First-principles data

a-HfO2 (6.7 OH/nm²), reaction C6H11O* + H* → C6H12O at a full inhibitor layer of 3-hexyne (bound by hexyne + H* → C6H11*; 2.5 per nm²), 1.19 nm² cell by HSE06-D3(BJ)//r²SCAN+rVV10 (remark: r2SCAN+rVV10 missed its lab check on layers' densities and losses; one patch of a glass that a learned potential made) -> activation energy (E_act) 0.67 eV, reaction energy with products adsorbed 0.48 eV, reaction energy to the separated products 1.82 eV, byproduct desorption energy, E_des 1.34 eV
GaN, pair made of the nitrogen self-interstitial and germanium on the gallium site (N_i–Ge_Ga), charge 0, Cs symmetry, local vibrational mode: the 4th highest of 5, in a phonon gap by DFT-r2SCAN (remark: its lab check passed, but had no case like this) -> ν_harm 483 cm⁻¹, ν̃_harm (¹⁴N → ¹⁵N at the defect's N) 477 cm⁻¹, vibrational frequency in the harmonic approximation with an N at 1.43 Å from the defect's N labeled as ¹⁵N rather than ¹⁴N 478 cm⁻¹
bare Ag(111), ordered monolayer of the thiol C4H10S (R-SH → RS* + ½ H2, R = butyl), 3.97 molecules per nm², 2 per cell by r²SCAN+rVV10 on rev-vdW-DF2 geometries (remark: not checked against measurements; without the metal adatoms that real thiolates bind) -> ΔE_rxn per molecule (vs uncoated surface + gas, negative if favourable) -1.12 eV
single Si vacancy on VSi2(0001) (C40 phase, Si/V termination), ideal cut by DFT-PBEsol (remark: the same calculation in r2SCAN missed its lab check on pure metals' adatoms; its lowest form is V vacancy plus V on Si's site; uses lower magnetic states in which it wasn't relaxed; this ideal face wouldn't be stable in equilibrium) -> E_mig along the faster of two orthogonal surface directions 0.63 eV, activation energy of diffusion, formation plus migration (along the faster of two perpendicular surface axes, stoichiometric crystal at 300 °C) 1.58 eV, migration barrier counted from the lowest metastable state on its path (along the faster of two perpendicular surface axes) 0.48 eV, E_mig along the slower of two orthogonal surface directions 1.08 eV, activation energy of diffusion, formation plus migration (along the slower of two perpendicular surface axes, stoichiometric crystal at 300 °C) 2.03 eV, migration barrier counted from the lowest metastable state on its path (along the slower of two perpendicular surface axes) 0.93 eV
gas-phase ion-pair formation e⁻ + SeMe(CF3) → SeMe⁺ + CF3⁻ + e⁻ by r²SCAN-D4//ωB97X-D3(BJ) (remark: not checked against measurements) -> 0 K thermochemical threshold energy 9.92 eV
amorphous multicomponent oxide with In, Ga and Zn cations in a mole ratio of 1:1:4, O atom (bonded to 3 Zn; to 4 Zn without the defect; 1.81 Å from the defect) at interstitial H (charge -1; as a hydroxyl; nearest metals Zn at 2.2 Å, Zn at 2.7 Å, In at 2.7 Å, Zn at 2.7 Å and Zn at 2.8 Å) by HSE06 on r²SCAN geometries (remark: such values missed their lab check; a learned potential made the glass; it may ionize in a larger cell; metals trap two of the electrons, and in HSE06 such forms are almost never as stable as charge +1) -> NQCC C_Q for ¹⁷O 3.92 MHz
β-Ga2O3, manganese on the gallium site (Mn_Ga), charge +1, spin 3/2, on the Ga site with 6 O at a mean 2.00 Å, about Cs symmetry, nucleus: Mn with 6 O at 1.87 to 1.97 Å, part of the defect and with the most spin by r²SCAN on HSE06 geometries (remark: transition-metal guests' couplings missed their lab check; the orbital term is left out, and may be large) -> ⁵⁵Mn Fermi contact parameter -108 MHz, axial hyperfine constant b(⁵⁵Mn) (A∥ = A_iso + 2b) 3.45 MHz
Si(100)(2×1) with two Cl atoms per dimer (one on each Si), etch step (*Si)2(*SiCl)SiCl → the surface without it + SiCl2(g) (SiCl2 leaving, with its neighbour's Cl; biaxially strained by -2%), 1.14 nm² cell by HSE06-D3(BJ)//r²SCAN+rVV10 (remark: r2SCAN+rVV10 missed its lab check on desorption; for the first to leave a perfect terrace; the product is barely a minimum) -> energy required to desorb the volatile reaction product 0.63 eV
alpha-quartz GeO2 in P3121, B on Ge's site, charge +1, spin 1, about C1 symmetry, nucleus: Ge with 4 O at 1.73 to 1.81 Å, 3.35 Å from the atom with the most spin by PBEsol on HSE06 geometries (remark: a lower, rearranged state exists; the isotropic part lacks core polarization) -> a_iso(⁷³Ge) 4.69 MHz, uniaxial part (A∥ − A_iso)/2 of the Ge-73 hyperfine tensor -0.04 MHz
NaCl-type GaN with Yb substituting 16.7% of the cations, stress-free, one quasi-random Ga40Yb8N48 cell by HSE06 on r²SCAN+rVV10 geometries (remark: the same calculation in r2SCAN+rVV10 missed its lab check) -> relative energy with respect to the wurtzite phase 700.1 meV per formula unit
YIrSn in Pnma, no. 62, r2SCAN structure, axes b < a < c by r²SCAN + Boltzmann transport with a constant mean free path (remark: not checked against measurements) -> orbital MR (B ⊥ I, Bλ = 100 T nm, three-axis average) 2.5 %, orbital MR (B ⊥ I, Bλ = 1000 T nm, three-axis average) 51 %, orbital Δρ/ρ (B ∥ I, three-axis average, Bℓ = 100 T nm) 1.1 %, orbital Δρ/ρ (B ∥ I, three-axis average, Bℓ = 1000 T nm) 17 %
amorphous In-Ga-Zn oxide (In:Ga:Zn = 1:3:2), O atom (of a hydroxyl; neighbours Zn at 2.13 Å (which has 4 O), In at 2.24 Å (5 O), In at 2.31 Å (5 O); H at 0.974 Å; 0.97 Å from the defect) at interstitial H (charge -1; as a hydroxyl; nearest metals Zn at 2.6 Å, In at 2.6 Å, In at 2.7 Å, Ga at 3.0 Å and Ga at 3.1 Å) by DFT-r2SCAN (remark: such values missed their lab check; a learned potential made the glass; metals trap two of the electrons, and in HSE06 such forms are almost never as stable as charge +1) -> NQCC C_Q for ¹⁷O -5.70 MHz, electric field gradient asymmetry parameter 0.16
gas-phase reaction CoCl2(thf) → CoCl2 + THF, thf: tetrahydrofuran by a collision-limit estimate on r²SCAN-D4//PBE0-D3(BJ) (remark: not checked against measurements) -> common logarithm of an upper bound on the high-pressure-limit rate constant in s⁻¹ at 200 °C 7.5, common logarithm of an upper bound on the high-pressure-limit rate constant in s⁻¹ at 300 °C 9.2, common logarithm of an upper bound on the high-pressure-limit rate constant in s⁻¹ at 400 °C 10.4
a-InGaZnO4, In atom (neighbours O at 2.09, 2.10, 2.11, 2.11 and 2.18 Å; nearest metal In at 3.05 Å; 2.42 Å from the defect) at an O vacancy (charge +2; the missing O was bonded to 2 In, 1 Ga and 1 Zn; nearest metals Ga at 2.2 Å, Zn at 2.4 Å, In at 2.4 Å, In at 3.0 Å and Zn at 3.4 Å) by HSE06 on r²SCAN geometries (remark: such values missed their lab check, which had only other elements; a learned potential made the glass) -> ¹¹⁵In NQCC (C_Q) 146 MHz, electric field gradient asymmetry parameter 0.60
(Mg, Ti)-codoped w-AlN with Mg on 16.7% and Ti on 16.7% of cation sites, (0001) film at +2% biaxial strain, one quasi-random Al32Mg8Ti8N48 cell, single domain by r²SCAN+rVV10 (remark: not checked against measurements) -> elastic stiffness constant C11 308 GPa, elastic stiffness constant C12 122 GPa, elastic stiffness constant C13 119 GPa, elastic stiffness constant C33 192 GPa, elastic stiffness constant C44 113 GPa
α-quartz SiO2 in P3221, Al on Si's site next to N on O's site, charge 0, C1 symmetry, local vibrational mode: the only one, mainly a stretch of Si-N, in a phonon gap by DFT-r2SCAN (remark: its lab check passed, but had no case like this; may lie within the host's longitudinal optical band) -> ν_harm 886 cm⁻¹
clean (0001) surface of ruthenium, reaction [C2H3O2]* + Hf(NMe2)4 → NMe2* + [C2H3O2]Hf(NMe2)3* (Hf(NMe2)4 = tetrakis(dimethylamido)hafnium) at a full inhibitor layer of acetic acid (bound by AcOH → C2H3O2* + ½ H2; 7.6 per nm²), less one molecule per cell,, 1.57 nm² cell by optB88-vdW//r²SCAN+rVV10 (remark: not checked against measurements) -> transition-state energy referenced to the reactants at infinite separation 1.48 eV, Ea from the adsorbed state 2.27 eV
pristine molybdenum (110) substrate, surface Mo atom (bonded to 10 Mo, and to 2 C of the adsorbate; 0.1 Å above the adsorbate-free surface's top heavy atom) beside the adsorbed product of the step aniline → NHPh* + H* (aniline dissociates at a bond to H), coverage 0.89 per nm² by RPBE ΔSCF on r²SCAN+rVV10 geometries (remark: its lab check passed, but had no case like this; the product may have lower forms) -> Mo 3d5/2 core-level binding energy relative to EF (calibrated against one experimental peak) 227.84 eV, ΔEB(Mo 3d5/2) relative to the substrate line -0.06 eV
interstitial H in amorphous In-Ga-Zn oxide (In:Ga:Zn = 2:1:2), charge -1, with H bonded to Ga at 1.55 Å, Ga at 1.92 Å, and 2.23 Å from the nearest O by DFT-r2SCAN (remark: a learned potential made the glass; this method's wavenumbers just missed their lab check) -> frequency of the highest harmonic H mode 1993 cm⁻¹, q_Bader(H) -0.41 e
gas-phase reaction MgCl(OiPr) → MgCl + OiPr by a collision-limit estimate on PBE0-D3(BJ) (remark: not checked against measurements) -> common logarithm of an upper bound on the high-pressure-limit rate constant in s⁻¹ at 200 °C -22.9, common logarithm of an upper bound on the high-pressure-limit rate constant in s⁻¹ at 300 °C -15.7, common logarithm of an upper bound on the high-pressure-limit rate constant in s⁻¹ at 400 °C -10.7
gas-phase dissociative ionization e⁻ + GeH2(NCMe) → GeH(NCMe)⁺ + H + 2 e⁻, NCMe: acetonitrile by B2GP-PLYP-D3(BJ)//ωB97X-D3(BJ) (remark: not checked against measurements) -> 0 K thermochemical threshold energy 8.92 eV
Heusler LuNi2Sn in Fm-3m, r2SCAN structure by PBEsol + Boltzmann transport with a constant mean free path (remark: the same calculation in r2SCAN missed its lab check) -> Hall carrier concentration nH at 295 K (from the magnitude of the mean RH) 7.09 ×10²² cm⁻³, μH(295 K) per nm of mean free path 0.727 cm²/Vs
O2(ads) → 2 O(ads) on acac-covered Ir(111) (3.1 ligands nm⁻²), 1.61 nm² cell, acac: acetylacetonate by harmonic transition-state theory on optB88-vdW//rev-vdW-DF2 (remark: the same calculation in rev-vdW-DF2 missed its lab check on clean surfaces' barriers; the layer has a lower arrangement that the search missed; the barrier may be far too high, as the path may not begin at the reactant's lowest pose; counts from the reactant's rearranged layer; the top may be too high, as its layer is in a higher form than the reactant's; the search may have missed a lower arrangement of the layer; any barrier to entering the layer is left out) -> log10(reaction probability per collision from the gas) at 300 °C, site blocking by the layer ignored 0.0
gaseous AlH3(NCMe), name: (acetonitrile)trihydridoaluminium by ωB97X-D3(BJ) -> Hirshfeld charge of the aluminum atom 0.28 e, charge from Hirshfeld population analysis on each terminal H bound to the central Al -0.19 e, Hirshfeld charge on the acetonitrile ligand 0.29 e
the gas-phase dissociative electron attachment e⁻ + In(MeCp)Me → In(MeCp)⁻ + CH3 by ωB97M-V//ωB97X-D3(BJ) (remark: not checked against measurements) -> 0 K thermochemical threshold energy 0.51 eV
CsCl-type NiAl(110) / C11b MoSi2(110) junction, listed from the bottom up, matched at 8:5 surface cells, strained by up to 1.7%, each crystal's close-packed rows turned from the last one's by 24° by DFT-PBEsol (remark: the same calculation in r2SCAN missed its lab check; an idealized interface) -> work of adhesion per unit area for MoSi2 atop NiAl 3.23 J m-2
dissociative attachment of a free electron to SOF (gas phase, products SO⁻ and F) by CCSD(T)//ωB97X-D3(BJ) (remark: not checked against measurements) -> 0 K thermochemical threshold energy 2.52 eV
gaseous As(iPr)Cl2, name: dichloro(isopropyl)arsine by binary-encounter-Bethe (BEB) theory on Hartree-Fock orbitals with an ωB97M-V threshold (remark: not checked against measurements) -> total electron-impact ionization cross section Q_ion(10 eV) 0.0896 Å², total electron-impact ionization cross section Q_ion(12 eV) 0.459 Å², total electron-impact ionization cross section Q_ion(15 eV) 2.12 Å², total electron-impact ionization cross section Q_ion(20 eV) 6.19 Å², total electron-impact ionization cross section Q_ion(30 eV) 11.9 Å², total electron-impact ionization cross section Q_ion(50 eV) 16.6 Å²
S/Cu(111) with 9.1 S atoms nm⁻² adsorbed on the originally clean surface, 0.66 nm² cell by r²SCAN+rVV10 (remark: a rebuilt layer, which a real surface needn't reach) -> broken back-bond count per simulation cell 18
reaction of the silicon oxynitride model cluster Si(NHSiH3)(OSiH3)(OH)-NHSiH3 with HF in water to break the Si–N bond, 3 further explicit waters, etchant at 1 mol/L, an alternative to the lowest path found, associative path by PBE0-D3(BJ)/SMD//B3LYP-D4 (remark: this method missed its lab check; ωB97M-V's Si-N barriers are far below those from measured etch rates) -> Gibbs free energy barrier at 25 °C (largest rise from the reactants or any preceding minimum) 55.6 kJ/mol
reaction between surface-bound NH3 and one oxygen adatom that leaves NH2 and OH adsorbed on the Si-terminated (10-11) face of hexagonal MoSi2 by rev-vdW-DF2 -> r(N···H) of the scissile bond in the transition structure 1.34 Å, H···O distance in the TS geometry (bond making) 1.20 Å, rigid-slab imaginary frequency at the first-order saddle point, given as a positive number 869 cm⁻¹, net QTAIM charge on the adsorbate in the transition state -1.50 e, E_ZPE(TS) − E_ZPE(IS) -0.13 eV
As DB (backed by 2 Ga) near the Al2O3/GaAs(001) interface (As-terminated GaAs), 0.7 Å into the GaAs from interface 1, the upper As-terminated (001) face of GaAs against Al2O3, total charge 0, reaction: As-H → bare As + H in a nearby bond by RPBE + transition-state theory with a kT/h prefactor (remark: one path at one site in one model; the bonds that change differ from those named; not checked against measurements) -> log₁₀ of the forward reaction rate (s⁻¹) including zero-point energy at 125 °C -4.4, log₁₀ of the forward reaction rate (s⁻¹) including zero-point energy at 400 °C 2.9, log10 k_−1 (k_−1 in s⁻¹, reverse step, ZPE-corrected) at 125 °C 8.6, log10 k_−1 (k_−1 in s⁻¹, reverse step, ZPE-corrected) at 400 °C 10.6